First-principles data

- MgNi2AsP in Fmm2: HSE12 (remark: doubtful: the cell and its end members may not have kept one structure) enthalpy of mixing ΔH_mix from the I4/mmm end members MgNi2P2 and MgNi2As2 10.22 meV atom⁻¹
- hexagonal TaWPt6 in P-6m2: SCAN ΔEf -0.57 eV per atom
- orthorhombic SrO2 in Cmcm, uniaxial strain ∥ [100]: -3%, transverse dimensions constant: GAM calculated VBM–CBM gap 2.49 eV
- B19 MoPt, under biaxial strain of -1.6% in the (010) plane: r2SCAN first-shell Pt bond distance (max.) 2.808 angstrom, out-of-plane strain normal to (010) 1.127 %
- cubic CdPdNiIn in F-43m: HSE06 V/N 16.2 A^3/atom
- orthorhombic GeTe in Pnma: rVV10 total-energy difference E − E_R3m 20.48 meV atom⁻¹
- Pt7Ag in Fm-3m, on the lattice of Pt7Ni: PET-OMat-S (machine-learned potential) (remark: without LO-TO splitting) ω_max(Γ) 222 cm-1
- rhombohedral ordered Mg0.5Hg0.25Zn0.25Se in R3m: r2SCAN+D3(BJ) ΔEf -0.97 eV per atom